First-principles data

- CdH12TeO9 in R3: evGW0@r2SCAN computed band gap 6.9 eV
- InAl5P2As4 in #156: DD-RSH-CAM computed band gap 1.4 eV
- CdHfSiO5 in #15: TASK computed band gap 4.7 eV
- BaScTi2O6 in P4/mmm: TASK computed band gap 0.0 eV
- Pd3Se2 in #63, cell parameters taken from Ni3Se2: PBEsol computed band gap 0.0 eV
- Sr2AgZn2Sb3 in #194, pressurized to 0.5 GPa: PBEsol+D3(BJ) computed band gap 0.0 eV
- Ba3Mg3In2Ga in P-62m, +2% biaxial strain in the (11-20) plane: HSE06 computed band gap 0.0 eV
- L10 CoPt in #123, +3.38% [100]/[001] shear strain: LDA computed band gap 0.0 eV [expt.: unstrained CoPt (phase not stated): band gap = 0 eV (metallic, no gap)]
- CuRuAl12 in #148: PBEsol computed band gap 0.0 eV
- W2S3 in #11, -0.5% (001) biaxial strain: r2SCAN computed band gap 0.0 eV
- Ti3MoCo2Si3 in Amm2, +2% biaxial strain in the (001) plane: PBEsol computed band gap 0.0 eV
- Sc2Te in P-3m1, on the lattice of Sc2Se: vdW-DF3-opt1 computed band gap 0.0 eV
- CeNiGe in #194: r2SCAN (remark: doubtful: the gap is so narrow that the bands may be crossed or inverted) computed band gap 0.1 eV
- Li2PtH6 in #225, +2% uniaxial deformation along [110]: r2SCAN computed band gap 3.2 eV
- CrGa in Fd-3m: WC computed band gap 0.0 eV
- TiMnPtAl in #216: HSE06 computed band gap 1.1 eV